{"formula": "Ti(OMe)4 adsorbed on bare cubic TaN(100), distorted", "case": "molecularly adsorbed at 0.65 per nm²", "xc": "rev-vdW-DF2", "remark": "the thin slab distorts; the surface is metastable, as it has a lower form", "shortest Ti(adsorbate)-N(surface) bond length [angstrom]": 1.97}